First-principles data

hexagonal Co(0001) deposited on BiF₃(100) by r2SCAN+rVV10 with HSE06 band edges (remark: this method failed a lab check: a barrier's change between two metals on one substrate) → EF − Ev at the interface 3.83 eV